DFT results

| Compound | Space group | Case | Method | Remark | EA [eV] | lab value |
|---|---|---|---|---|---|---|
| CuC4N2H4Cl2 | - | zinc dopant on a copper site in a sheet, 1 in 4 | r2SCAN meta-GGA | - | 4.72 | - |
| Ta2AlO6(100) surface | P4_2/mnm | 9.3 Å film | DFT (PBEsol) | - | 4.19 | - |
| ordered Cd0.5Zn0.5O(100) surface | Pna2_1 | 8.8 Å film | r2SCAN+rVV10 | - | 4.86 | - |
| K2PbSeTe(010) surface | P2_1/m | 13.5 Å film | HSEsol | - | 2.53 | - |
| ordered CaZnSi0.5Ge0.5(11-20) surface | P-6m2 | 8.4 Å film | r2SCAN+D3(BJ) | - | 3.31 | - |
| Al2GeO5 | Cmcm | (001) surface, 14.2 Å film | SCAN | - | 4.31 | - |
| KLiHgF6(11-20) surface | P312 | 5.4 Å film | vdW-DF-cx | - | 7.55 | - |
| Li2YO6I | R-3 | (11-20) surface, 7.7 Å film | DFT (PBEsol) | - | 5.55 | - |
| ordered Sn0.5Ge0.5SSe | Cm | 2D form, 4 layers | PBEsol+D3(BJ) | doubtful | 5.40 | - |
| calcium metagermanate perovskite(100) surface | Pnma | 5.3 Å film | DFT (PBEsol) | - | 2.87 | - |
| V2Sn3S10 | C2/m | 2D form, 2 layers | HSE06+D3(BJ) | doubtful: the cells may be in different spin or electronic states, so their differences needn't come from the stated change | 6.22 | - |
| InP | P42/mnm | (001) surface, 18.7 Å film | DFT (PBEsol) | - | 4.41 | InP (F-43m): electron affinity = 4.4 eV (300 K) |
| Pb4Cd2Se5Te | P-3m1 | (10-10) surface, 11.0 Å film | LAK | - | 4.20 | - |
| cotunnite-type MnF2 | Pnma | (001) surface, 13.7 Å film | HSEsol | not the ground state | 3.36 | - |
| InHBr(001) surface | C2/m | 13.4 Å film | HSE06 hybrid DFT | - | 2.63 | - |
| In2PAs | Pca21 | (100) surface, 10.9 Å film | r2SCAN meta-GGA | - | 4.36 | - |